First-principles data

With r2SCAN meta-GGA, we obtain for a Zn atom (bonded to 4 O; 3.24 Å from the defect) at an O vacancy holding one H (charge +1; as H on metal; the missing O was bonded to 2 In and 2 Zn; nearest metals Zn at 2.0 Å, Zn at 2.0 Å, In at 2.2 Å, In at 2.9 Å and Zn at 3.2 Å) in amorphous In-Zn-O with In:Zn = 1:5 (remark: not checked against measurements; a learned potential made the glass; without the cell's charged background, about 0.2 eV higher per unit of positive charge; with the core hole its sign may differ) a Zn 1s binding energy shift without final-state effects, relative to the Zn average in the defect-free film of 0.25 eV and a Zn 1s binding energy shift without final-state effects, relative to the same atom in the absence of the defect of -0.23 eV.
With r2SCAN meta-GGA, we obtain for a Zn atom (neighbours O at 1.95, 2.00 and 2.00 Å; H at 1.68 Å; nearest metal In at 3.03 Å; 1.68 Å from the defect) at an O vacancy holding two H (charge 0; as two H on metals; the missing O was bonded to 2 In and 2 Zn; nearest metals Zn at 1.8 Å, In at 2.2 Å, In at 2.4 Å, Zn at 2.6 Å and Ga at 3.3 Å) in amorphous In-Ga-Zn oxide (In:Ga:Zn = 1:1:2) (remark: not checked against measurements; a learned potential made the glass; with the core hole its sign may differ) a Zn 1s binding energy shift without final-state effects, relative to the Zn average in the defect-free film of 0.66 eV and a Zn 1s binding energy shift without final-state effects, relative to the same atom in the absence of the defect of 0.53 eV.